Computed values

crystal; space group; system; method; remark; energy of formation [eV/atom]
GeNi2Ru; Fm-3m; -; DFT-PBE; -; 0.09
AsCs6P; P-6m2; -; MS2; doubtful: it includes the strain energy of another functional's geometry; -0.24
Au2BiInO4; P-3m1; -; vdW-DF-cx; doubtful: it includes the strain energy of another functional's geometry; -0.88
Cl3In; -; nanosheet; PET-OMat-S (machine-learned potential); -; -1.32
Re2S4Se2V; -; nanosheet; PET-OMat-S (machine-learned potential); -; -0.56
La3O6Y; Pm; -; DFT-r2SCAN; -; -3.77
C3HfTa2; Cmcm; -; DFT-PBEsol; -; -0.81
K2SeBr6; Fm-3m; -; DFT-r2SCAN; -; -1.13